Calculated properties

r2SCAN shifted to the HSE06 gap gives CsCrTeO$_6$ in P312 a refractive index at 589 nm (across c) of 2.13 and a refractive index at 589 nm (along c) of 1.96.

r2SCAN shifted to the HSE06 gap gives Zn3(PO4)2 in P-1 a refractive index at 589 nm (at 27° from c) of 1.69, a refractive index at 589 nm (at 33° from b) of 1.72 and a refractive index at 589 nm (at 59° from b) of 1.73.

r2SCAN shifted to the HSE06 gap with spin–orbit coupling predicts that Ba(OCN)I in Pnma has a refractive index at 589 nm (along a) of 1.84, a refractive index at 589 nm (along b) of 1.84 and a refractive index at 589 nm (along c) of 2.01.

r2SCAN shifted to the HSE06 gap gives ilmenite AgSbO3 in R-3 a refractive index at 589 nm (across c) of 2.07 and a refractive index at 589 nm (along c) of 2.10.